Au4OS in P-43m by PBEsol -> hole mass (harmonic mean over directions) 0.264 m_e, shear modulus (Hill average) 2.99 GPa, Young's modulus (Hill average) 8.89 GPa, elastic constant C11 106.1 GPa, elastic constant C12 99.07 GPa, elastic constant C44 2.69 GPa